First-principles data

Within PBE0-D3(BJ)//ωB97X-D3(BJ), the abstraction Pt(CH3)2(CO)2(g) + OH(g) → Pt(CH2)(CH3)(CO)2(g) + H2O(g) (remark: the same calculation in ωB97M-V missed its lab check on transition metals' reaction enthalpies) is found to have a ΔrH(298 K) of -83.7 kJ/mol.
Within CCSD(T)//ωB97X-D3(BJ), the gas-phase ligand exchange Ti(N(CH3)2)2Cl2 + AlH3 → TiH(N(CH3)2)2Cl + AlH2Cl (remark: not checked against measurements) is found to have a ΔrH(298 K) of 32.4 kJ/mol.
the gas-phase ligand exchange GeH(CH2CH3)3 + Zn(C2H5)2 → Ge(CH2CH3)4 + ZnH(C2H5) was studied in PW6B95-D3(BJ)//ωB97X-D3(BJ) (remark: not checked against measurements), where its ΔrH(298 K) equals -14.0 kJ/mol.
Within PBE0-D3(BJ)//ωB97X-D3(BJ), the gas-phase ligand exchange BHCl2 + BH3 → 2 BH2Cl (remark: not checked against measurements) is found to have a ΔrH(298 K) of -10.0 kJ/mol.
the gas-phase silylation Mo((CH3)3CN)2Cl2 + Si2H6 → Mo((CH3)3CN)2(SiH3)Cl + SiH3Cl was studied in r2SCAN-D4//ωB97X-D3(BJ) (remark: not checked against measurements), where its ΔrH(298 K) equals 21.6 kJ/mol.
Within PBE0-D3(BJ)//ωB97X-D3(BJ), the exchange reaction Ti(CH3)Cl3(g) + AlI3(g) → TiCl3I(g) + Al(CH3)I2(g) (remark: not checked against measurements) is found to have a ΔrH(298 K) of -15.4 kJ/mol.
the exchange reaction Al(C2H5)(CH3)Cl(g) + Zn(C2H5)2(g) → Al(C2H5)2Cl(g) + Zn(C2H5)(CH3)(g) was studied in r2SCAN-D4//ωB97X-D3(BJ) (remark: not checked against measurements), where its ΔrH(298 K) equals -1.8 kJ/mol.
Within PW6B95-D3(BJ)//ωB97X-D3(BJ), the gas-phase protolysis of nickel acetylacetonate, Ni(acac)2 + HCOOH → Ni(HCOO)(acac) + Hacac (Hacac: acetylacetone (enol), acac: acetylacetonate) (remark: the same calculation in ωB97M-V missed its lab check on transition metals' reaction enthalpies; a ground state's spin is unsure) is found to have a ΔrH(298 K) of 29.9 kJ/mol.
the gas-phase addition OsO4 + BCl3 → OsO3(BCl2O)Cl was studied in CCSD(T)//ωB97X-D3(BJ) (remark: not checked against measurements), where its ΔrH(298 K) equals 22.1 kJ/mol.
the protonolysis reaction Al(CH3)2Cl + CH3CH(CH3)OH → Al(CH3CH(CH3)O)(CH3)Cl + CH4 in the gas phase was studied in ωB97M-V//ωB97X-D3(BJ), where its ΔrH(298 K) equals -140.1 kJ/mol, its Gibbs free energy of the products relative to the reactants at 100 °C and 1 bar equals -121.3 kJ/mol, its Gibbs free energy of the products relative to the reactants at 200 °C and 1 bar equals -115.6 kJ/mol, its Gibbs free energy of the products relative to the reactants at 300 °C and 1 bar equals -109.7 kJ/mol and its Gibbs free energy of the products relative to the reactants at 400 °C and 1 bar equals -103.6 kJ/mol.
the gas-phase reaction VOCl3 + CH3OH → VO(CH3O)Cl2 + HCl was studied in ωB97M-V//ωB97X-D3(BJ) (remark: this method missed its lab check on transition metals' reaction enthalpies), where its ΔrH(298 K) equals -25.1 kJ/mol, its Gibbs free energy of the products relative to the reactants at 100 °C and 1 bar equals -20.6 kJ/mol, its Gibbs free energy of the products relative to the reactants at 200 °C and 1 bar equals -19.1 kJ/mol, its Gibbs free energy of the products relative to the reactants at 300 °C and 1 bar equals -17.6 kJ/mol and its Gibbs free energy of the products relative to the reactants at 400 °C and 1 bar equals -16.3 kJ/mol.
Within PBE0-D3(BJ)//ωB97X-D3(BJ), the gas-phase oxidative addition Rh(EtCp)(CO) + GeH4 → RhH(EtCp)(GeH3)(CO) (remark: the same calculation in ωB97M-V missed its lab check on transition metals' reaction enthalpies) is found to have a ΔrH(298 K) of -210.7 kJ/mol.